First-principles data

Within DFT-PBEsol, Mn$_{2}$CuIn$_{3}$ [P4/mmm] is found to have a mean atomic volume of 16.5 A^3/atom.

NbV$_{4}$Rh$_{5}$ [P4/mmm] (uniaxially strained by +1.2% along [100]) was studied in DFT-PBEsol, where its mean atomic volume equals 13.8 A^3/atom.

Within DFT-r2SCAN, Mg2ZnHgSSe3 [Pm] (at 2 GPa) is found to have a mean atomic volume of 24.4 A^3/atom.

Within r2SCAN+rVV10, Co2CuAl3 [P4/mmm] (-0.75% biaxial strain in the (100) plane) is found to have a mean atomic volume of 11.6 A^3/atom.